Computed values

Within DFT (PBEsol), a germanium substitutional on gallium (Ge_Ga) (site 3 of 3) in InGa3Al3P7 in Cm (11.1% Ge doping) is found to have a lattice parameter a of 12.89 Å, a lattice parameter b of 3.909 Å, a c of 11.70 Å, a mean dopant-site bond length (CN = 4) of 2.376 Å and a relative change in mean atomic volume of -0.004 %. the tellurium-I(0001) surface (film 11.9 angstroms in thickness) was studied in PBE+D3(BJ), where its CBM depth below vacuum equals 5.03 eV. In the lab, Te (hexagonal, P3121) shows an electron affinity of 4.44 eV. A gallium substitutional on silicon (Ga_Si) (site 1 of 5) in SnSi5C6 in P3m1 (site fraction 1/15) was studied in MACE-MPA-0 (machine-learned potential), where its ΔE_sub equals 1.27 eV. the InGaO3(0001) surface in R-3 (film 14.1 angstroms in thickness) was studied in DFT (PBEsol), where its surface energy equals 1.19 J m-2. Within DFT (PBE), NaTl (sodium thallide) in Pm-3m is found to have a lattice parameter a of 3.847 Å, a mass per unit volume of 6.633 g/cm^3, an avg. NN distance rNN of 3.331 Å and a shortest nearest-neighbor distance of 3.331 Å. Within vdW-DF-cx, a manganese substitutional on ruthenium (Mn_Ru) (next to 1 Ge, 6 Ru and 6 Si) in ordered RuGe0.25Si0.75 in R3 (25% Mn doping) is found to have a theoretical energy gap between occupied and unoccupied states of 0.000 eV. Within DFT-LDA, a neutral gallium-on-arsenic antisite defect (Ga_As) in GaAlAsBi in R3m (28-site supercell) is found to have a DOS within ~0.4 eV of EF of 0.213 states/eV per atom. Within MACE-MPA-0 (machine-learned potential), NiPdGe2 in Pmn21 is found to have a lowest zone-center optical phonon frequency (negative if imaginary) of 78.08 cm-1. Sr2ZrTiO6 in Fm-3m was studied in DFT (r2SCAN), where its ⟨ε∞⟩ equals 4.804, its directionally averaged long-wavelength refractive index equals 2.192 and its refractive index difference ne − no equals 0.000. MnP-type nickel monosilicide was studied in DFT (r2SCAN), where its DOS within ~0.2 eV of EF equals 0.273 states/eV per atom. Within DFT (r2SCAN), a neutral carbon interstitial defect (C_i) in Ti8N5 in P-4m2 (26-site supercell) is found to have a DOS within ~0.4 eV of EF of 0.536 states/eV per atom. Within revPBE, the CoZn(10-10) surface in P6/mmm (film 11.3 angstroms in thickness) is found to have a work function φ of 4.12 eV.